DFT results

[HISS] Si dangling bond (backed by two Si and one O) with added OH near the interface of HfO2/SiO2 on Si(001), 0.5 Å into the Si from interface 4, the lower (001) face of Si against SiO2 (remark: one site in one model; shallow levels aren't counted; a lower structure may be missing): stable defect charge state q from VBM to CBM of Si = 0.00 e
[HISS] O atom substituting the N of an N dangling bond with two Si back-bonds near the interface of Si2N2O with Si(001), 3.2 Å into the amorphous Si2N2O from interface 2 (remark: one site in one model; shallow levels aren't counted): stable defect charge state q from VBM to CBM of Si = 0.00 e
[DFT (r2SCAN)] vacant O site near the interface of the Hf0.5Zr0.5O2/SiO2 stack on the (001) face of Si, 0.2 Å into the Si from interface 4, the lower (001) face of Si against SiO2, at a site bonded to 2 Si (remark: one site in one model; shallow levels aren't counted): stable defect charge state q from VBM to CBM of Si = 0.00 e
[DFT (r2SCAN)] Ga on Si's site near the interface of SiO2 on Si(001) (model 3), 1.6 Å into the amorphous SiO2 from interface 2, at a site bonded to 4 O (remark: one site in one model; shallow levels aren't counted): stable defect charge state q from VBM to CBM of Si = -1 e
[HISS] Si_2O≡Si• dangling bond with added SH, near the Al2O3/Si(001) interface, 0.6 Å into the Si from interface 2, the lower (001) face of Si against Al2O3 (remark: one site in one model; shallow levels aren't counted; a lower structure may be missing; the passivant also bonds to other atoms): stable defect charge state q from VBM to CBM of Si = 0.00 e
[DFT (r2SCAN)] complex of one oxygen vacancy and 2 hydrogen atoms near the interface of Si4O5N2 on Si(001), 0.6 Å into the amorphous Si4O5N2 from interface 1 (remark: one site in one model; shallow levels aren't counted): stable defect charge state q from VBM to CBM of Si = 0.00 e